Calculated properties

At the BEEF-vdW on rescaled rev-vdW-DF2 geometries level, one fluorine atom incorporated substitutionally on the silicon sublattice of TiSi2 (C54 phase) 4.6 Å below the Si/Ti-terminated (131) surface (axes chosen so that a < b < c) (remark: the same calculation in rev-vdW-DF2 missed its lab check on pure metals) shows a reaction energy for substituting F for Si, consuming HF(g) and yielding ½ H2(g) and Si(s) of 2.07 eV. At the B3LYP-D4/C-PCM with no outer waters level, aqueous [Hf(C3H2O4)(OH)2(H2O)3] (distorted pentagonal bipyramidal, singlet, ligand bound by 2 carboxyl O; ligand, in any protonation state: malonate) shows a shortest Hf–O bond distance to the ligand's carboxyl O of 2.145 Å, a largest distance from Hf to a coordinated carboxyl O atom of 2.152 Å, a min. bond length (Hf-OH) of 1.999 Å, a longest Hf–OH bond length of 2.046 Å, a shortest Hf–OH2 bond length of 2.295 Å and a maximum Hf–O distance to coordinated water of 2.343 Å. According to HISS, V_O near the SiO2/Si(111) interface (1.0 Å deep in the a-SiO2 layer measured from interface 2, bonded to 2 Si) (remark: one site in one model; one charge is only metastable; the same calculation in HSE06 missed its lab check) has a +1/0 CTL with respect to the VBM of Si of -1.94 eV. According to r2SCAN on HSE06 geometries, a missing gallium atom in InGaZnO4 (P2/m, monoclinic) (Ga and Zn ordered in rows, charge 0, spin 1/2, about C1 symmetry, nucleus: In with 6 O at 2.13 to 2.22 Å, 4.74 Å from the atom with the most spin) (remark: the state is in doubt; the isotropic part lacks core polarization) has an A_iso(¹¹⁵In) of -8.47 MHz and a ¹¹⁵In anisotropic HF coupling A_aniso (A∥ = A_iso + 2A_aniso) of -0.23 MHz. At the r2SCAN + a Boltzmann size-effect model level, rock-salt TiN (Fm-3m, cubic) ((111)-oriented single crystal, current in the (111) plane at 90° to [10-1], completely diffuse boundary scattering at the surfaces) (remark: not checked against measurements; its bulk resistivity comes from a calculation that missed its lab check) shows a resistivity at 295 K for a film thickness of 5 nm of 23.4 μΩ·cm, a resistivity at 295 K for a film thickness of 10 nm of 19.6 μΩ·cm and a resistivity at 295 K for a film thickness of 20 nm of 17.9 μΩ·cm. According to r²SCAN, a vacancy of O next to a vacancy of O in bixbyite In2O3 (Ia-3) (net spin 1 μB at charge +3 and 0 μB at charge +2, in a metastable form at charge +3) (remark: one charge is never the lowest (negative U); the pair isn't bound at some charges; such barriers missed their lab check, and real ones can be far lower) has a nonradiative electron capture barrier in the Marcus approximation, charge state +3 before capture of 0.14 eV. At the r²SCAN level, the intrinsic stacking fault on (111) in InAs (F-43m) (with 10×10²⁰ free holes per cm³) (remark: not checked against measurements) shows a planar fault energy of 28.8 mJ/m². At the r2SCAN ΔSCF level, an O atom (of a hydroxyl; neighbours Zn at 2.04 Å (which has 5 O), Zn at 2.09 Å (4 O), In at 2.22 Å (6 O); H at 1.011 Å; 1.01 Å from the defect) at an O vacancy holding two H (charge +2; as one H on metal and a hydroxyl; the missing O was bonded to 2 In and 1 Ga; nearest metals Ga at 1.7 Å, In at 2.1 Å, Zn at 3.2 Å, In at 3.3 Å and Zn at 3.4 Å) in amorphous In-Ga-Zn oxide (In:Ga:Zn = 5:1:6) (remark: a learned potential made the glass; without the cell's charged background, about 0.2 eV higher per unit of positive charge) shows an oxygen 1s core-level binding energy minus its mean value in the film without defects of 1.46 eV.